First-principles data

Compound	Case	Method	Remark	¹⁷O QCC (C_Q) [MHz]
a-GaZnO (Ga:Zn = 1:5)	O atom (bonded to 4 Zn; 2.78 Å from the defect) at interstitial H (charge +1; as a hydroxyl; nearest metals Zn at 2.3 Å, Zn at 2.5 Å, Zn at 2.5 Å, Zn at 2.6 Å and Zn at 2.7 Å)	HSE06 on r²SCAN geometries	such values missed their lab check; a learned potential made the glass	2.66